Computed values

- MgZnS2 [P-4m2, #115], Mg-site Mn (MnMg): r2SCAN with HSE06 band edges (remark: Its formation energy is below zero at every Fermi level, so either the crystal takes up this defect in bulk, or a competing phase that would limit it isn't listed) emission bandwidth at 300 K for electron capture by a center of charge +1 0.36 eV
- YZnAsO [P4/nmm, #129], vacancy on the O sublattice (VO): r2SCAN with HSE06 band edges (remark: further charges may be stable) FWHM at 300 K of the luminescence from hole capture by a centre of charge 0 0.40 eV
- CuAu-type InGaP2, vacancy on the In sublattice (VIn): r2SCAN with HSE06 band edges emission bandwidth at 300 K for electron capture by a center of charge -1 0.25 eV
- olivine-type Mg2SiSe4, Si-site Al (AlSi): r2SCAN with HSE06 band edges (remark: further charges may be stable) emission bandwidth at 300 K for electron capture by a center of charge 0 0.42 eV
- wurtzite GaN [P63mc], Ga vacancy: DFT-HSE06 emission bandwidth at 300 K for electron capture by a center of charge 0 0.42 eV
- Ca3Ga2P4 [C2/c, #15], P on the Ga site (PGa): r2SCAN with HSE06 band edges (remark: further charges may be stable) FWHM at 300 K of the luminescence from hole capture by a centre of charge -2 0.37 eV
- α-Mg2GeO4, Ge-site Al (AlGe): r2SCAN with HSE06 band edges (remark: further charges may be stable) emission bandwidth at 300 K for electron capture by a center of charge 0 0.75 eV
- MgBe2Te3 [Cc, #9], vacancy on the Te sublattice (VTe), 4a (0.36, 0.23, 0.63): r2SCAN+rVV10 with HSE06 band edges (remark: further charges may be stable) emission bandwidth at 300 K for electron capture by a center of charge +1 0.46 eV